CH3CH(CH3)OH(ad) on an Ir(111) slab preloaded with 1.9 C5H4Et groups per nm², supercell area of 1.61 nm²
functional: rev-vdW-DF2
maximum C–C bond distance in the adsorbate: 1.52 Å
d(C–O) in the adsorbate: 1.46 Å